Simulation summary

At the r2SCAN level, gold diffusion by exchange with a vacancy in Ti3SiC2 [P63/mmc] (on Si's site, paired with a vacancy of Si) (remark: not checked against measurements; activation energies built on it missed their lab check) shows a migration barrier (within the (001) plane) of 0.52 eV and a top of the highest hop in which the guest moves (above the lowest guest-vacancy pair) of 0.19 eV.